First-principles data

| Compound | Space group | Method | Enthalpy of mixing ΔH_mix from the Cm end members Cs2Ge2Cl3Br3 and Cs2Ge2I3Br3 [meV per atom] |
|---|---|---|---|
| triclinic ordered CsGeICl0.5Br1.5 | P1 | DFT-LDA | 3.575 |